First-principles data

At the DFT-LDA level, PdCo5NiAgIn4 (Pmm2) (remark: doubtful: it includes the strain energy of another functional's geometry) shows a ΔE_mix vs. Pmm2 PdNi6AgIn4 and Pmm2 PdCo6AgIn4 of 6.089 meV atom⁻¹.